First-principles data

Calculations on CdI2-type ZrTe2 with HSE12 yield a DOS within ~0.4 eV of E_F of 0.120 states/eV per atom. Calculations on a neutral Mg vacancy (next to 6 La, 6 Mg and 2 Sr) in SrMg6La5 (C2/m) (24-atom cell) with DFT (PBEsol) yield a DOS within ~0.4 eV of E_F of 1.111 states/eV per atom. Calculations on the neutral point defect V_Al in LaNi2Al3 (P6/mmm) (36 atoms per supercell) with DFT (PBEsol) yield a DOS within ~0.4 eV of E_F of 0.660 states/eV per atom. Calculations on the neutral point defect V_Pd in L11 PdAg (32 atoms per supercell) with HISS yield a DOS within ~0.4 eV of E_F of 0.257 states/eV per atom. With r2SCAN meta-GGA, we obtain for Ca2Y3S6 (C2/m) (remark: doubtful) a DOS within ~0.4 eV of E_F of 0.240 states/eV per atom. With AM05, we obtain for the neutral point defect Ru_Hf (13-fold site) in Hf6RuAl2 (P-62m) (27 atoms per supercell) a DOS within ~0.4 eV of E_F of 0.915 states/eV per atom. With r²SCAN+SOC, we obtain for Pt5Ag (P4/mmm) a DOS within ~0.4 eV of E_F of 1.107 states/eV per atom. Calculations on Co4Ni (I4/m) with DFT (PBEsol) yield a DOS within ~0.4 eV of E_F of 1.113 states/eV per atom, a spin polarization P close to the Fermi level of -59.18 %, a Hill-averaged shear modulus G_H of 116.6 GPa, an isotropic Young's modulus in the Voigt–Reuss–Hill (VRH) scheme of 301.0 GPa, an elastic stiffness c11 of 367.6 GPa and an elastic stiffness c12 of 160.5 GPa. With HISS, we obtain for the point defect Hf_Zr (site 5 of 7) in Zr7TaC4N4 (Pm) (7.14% Hf doping) a DOS within ~0.4 eV of E_F of 0.219 states/eV per atom. With DFT (PBEsol), we obtain for the neutral point defect V_N (site 1 of 5) in Hf4Ti2CN5 (P3m1) (48 atoms per supercell) a DOS within ~0.4 eV of E_F of 0.321 states/eV per atom. With r²SCAN+D3(BJ), we obtain for HfTiS2Se2 (Pm) a DOS within ~0.4 eV of E_F of 0.112 states/eV per atom. Calculations on NbW3S7Te (P3m1) with rVV10 yield a DOS within ~0.4 eV of E_F of 0.240 states/eV per atom. With vdW-DF3-opt1, we obtain for Hf4NbC5 (I4/m) a DOS within ~0.4 eV of E_F of 0.218 states/eV per atom. Calculations on TiSn2TaS8 (P2/m) with DFT-LDA yield a DOS within ~0.4 eV of E_F of 0.263 states/eV per atom. Calculations on the neutral point defect Vac_V (site 1 of 2) in ZrV3C4 (R-3m) (32 atoms per supercell) with OFR2 yield a DOS within ~0.4 eV of E_F of 0.435 states/eV per atom. With SOGGA, we obtain for PtTa2S6 (C2/m) a DOS within ~0.4 eV of E_F of 0.138 states/eV per atom. Calculations on WRuCu2Al6 (C2) with DFT (PBEsol) yield a DOS within ~0.4 eV of E_F of 0.469 states/eV per atom. Calculations on Mg substituting for Ag in AgGa6Sn (P4/mmm) (1 in 4) with vdW-DF-cx yield a DOS within ~0.4 eV of E_F of 0.361 states/eV per atom. With DFT-LDA, we obtain for Pt5Al (P-62m) a DOS within ~0.4 eV of E_F of 0.959 states/eV per atom. Calculations on Sr2Cu3Se2O2 (I4/mmm) with HSE06 hybrid DFT (remark: doubtful: a missing or small moment may come from starting with too little spin, or none) yield a DOS within ~0.4 eV of E_F of 0.173 states/eV per atom. Calculations on the neutral point defect O_i in MgZr2N (R3m) (28 atoms per supercell) with DFT (PBEsol) yield a DOS within ~0.4 eV of E_F of 0.589 states/eV per atom. Calculations on the neutral point defect V_Te (site 3 of 3) in Cu2GeTe3 (Cc) (36 atoms per supercell) with DFT (PBEsol) yield a DOS within ~0.4 eV of E_F of 0.235 states/eV per atom. Calculations on the neutral point defect Li_i in K3ZnF6 (I4/m) (30 atoms per supercell) with HISS yield a DOS within ~0.4 eV of E_F of 0.339 states/eV per atom. Calculations on the point defect Bi_S (site 1 of 3) in WSn3S5Se3 (Cm) (1/10 substitution) with v2-sregTM yield a DOS within ~0.4 eV of E_F of 0.238 states/eV per atom.